Calculated properties

Eu2Cu(SO4)2(TeO3)2 (P-1) by r2SCAN+U => electrons per atom (filled shells, Te 5s) 1.4, band centre from the valence band top (filled shells, Te 5s) -8.03 eV, electrons per atom (filled shells, Te 5p) 1.9, band centre from the valence band top (filled shells, Te 5p) -4.06 eV, electrons per atom (filled shells, S 3p) 1.2, band centre from the valence band top (filled shells, S 3p) -6.58 eV
CrGeOS (Amm2) by r2SCAN+rVV10 => electrons per atom (filled shells, O 2p) 4.9, band centre from the Fermi level (filled shells, O 2p) -5.02 eV, electrons per atom (filled shells, S 3p) 4.4, band centre from the Fermi level (filled shells, S 3p) -4.07 eV